Crystal; Symmetry; System; Functional; Remark; Result
Y₂Au₂Zn₂Hg; No. 12; -; r2SCAN; -; "electronic density of states near the Fermi level (within about 0.4 eV) 0.494 states/eV per atom; formation energy referenced to the C2/m phases of Y₂Au₂Zn₃ and Y₂Au₂Hg₃ -17.19 meV atom⁻¹"
Nb₅Te₄; No. 87; Ga(Nb) center (12-fold site), substituted fraction x = 1/25; PET-MAD-S 1.6 (machine-learned potential); -; substitution energy E_sub 0.29 eV
MgY₄In₃(100); No. 139; 5.2 Å thin film; PET-MAD-S 1.6 (machine-learned potential); -; γ_surf 1.00 J/m^2
PtSbTe; P213; Bi substituting for Pt, 1 in 8; MS-PBEl; doubtful: it includes the strain energy of another functional's geometry; substitution energy E_sub 2.40 eV